Computed values

Task: estimate the GFN1-xTB (tight binding) result for TiSi₆C₇ in R3m.
Answer: calculated band-gap energy 0.4 eV

Q: What does GGA-PBEsol give for Nb₅Ti₃N₈ in P2/m ([010] axis strained uniaxially by -2%)?
A: The d_max from Nb to its first coordination shell is 2.213 Å and the average lateral strain is 0.640 %.

Q: What does GGA-PBEsol give for hafnium zirconate (HfZrO₄) in P4̄m2 ([110] axis strained uniaxially by +0.8%)?
A: The average lateral strain is -0.155 %.

Q: What does LDA give for WMo₂AlN₄ in Cm (biaxially strained by +0.75% in the (001) plane)?
A: The DOS near EF (about ±0.2 eV) is 0.368 states/eV per atom.

Q: What does r²SCAN give for Fe₂PtNi in P2/m ([010] axis strained uniaxially by +3%)?
A: The net magnetic moment μ is 1.8 Bohr magnetons per atom.

Q: What does B3LYP give for WMoO₆ in P2₁/m?
A: The calculated Eg^dir is 1.625 eV.

Task: estimate the GGA-PBEsol result for In₂GaP₃ in P3m1 (biaxially strained by +1% in the (0001) plane).
Answer: unit cell dimension a 4.093 Å, cell parameter along the c axis 9.905 Å, ρ_calc 4.533 g/cc, average nearest-neighbor distance ⟨dNN⟩ 2.457 Å, distance from phosphorus to the closest atom in its first coordination shell 2.353 Å and d_max from P to its first coordination shell 2.549 Å

Q: What does GGA-PBE give for Ge₃N₂P₂ in Pm?
A: The unit cell dimension a is 7.889 Å, the unit-cell parameter b is 3.273 Å, the cell parameter along the c axis is 9.238 Å, the ρ_calc is 4.437 g/cc, the average nearest-neighbor distance ⟨dNN⟩ is 2.032 Å and the β angle of the conventional unit cell is 105.0 deg.

Q: What does CHGNet 0.3.0 (machine-learned potential) give for Be₃CdO₄ in Pm (biaxially strained by +3% in the (001) plane)?
A: The average volume per atom is 10 Å³ per atom.

Task: estimate the GGA-PBE result for Ga4P2AsSb in Pmm2 (-2% biaxial strain in the (100) plane).
Answer: unit cell dimension a 4.104 Å, unit-cell parameter b 7.961 Å, cell parameter along the c axis 5.620 Å, ρ_calc 4.861 g/cc, average nearest-neighbor distance ⟨dNN⟩ 2.428 Å and distance from phosphorus to the closest atom in its first coordination shell 2.389 Å

Q: What does PBE+D3(BJ) give for SrHgPBr in Pmm2 ([010] axis strained uniaxially by +1%)?
A: The unit cell dimension a is 4.524 Å, the unit-cell parameter b is 5.976 Å, the cell parameter along the c axis is 4.369 Å, the ρ_calc is 5.610 g/cc, the average nearest-neighbor distance ⟨dNN⟩ is 2.767 Å and the distance from bromine to the closest atom in its first coordination shell is 3.113 Å.

Q: What does optB86b-vdW give for SnPbGe₂ in P4̄m2 (biaxially strained by -0.5% in the (110) plane)?
A: The average volume per atom is 31 Å³ per atom.

Task: estimate the MACE-MPA-0 (machine-learned potential) result for In₂PSb in P3m1 (biaxially strained by -0.5% in the (0001) plane).
Answer: strain energy 0.475 meV/atom and mean in-plane stress σ∥ (positive = tensile) -0.492 GPa

Q: What does HSE06@PBE give for Ba₂ZrPbO₆ in P4/mmm (biaxially strained by +3% in the (001) plane)?
A: The calculated Eg^dir is 1.673 eV.

Task: estimate the PET-MAD-S 1.6 (machine-learned potential) result for Cd₃SeTe₂ in P3m1 (external pressure of 4.5 GPa) (remark: without LO-TO splitting).
Answer: maximum zone-center phonon frequency (no LO-TO splitting) 201 1/cm

Q: What does LDA give for CoNiGeSi in Pm (biaxially strained by +1% in the (001) plane)?
A: The average volume per atom is 12 Å³ per atom.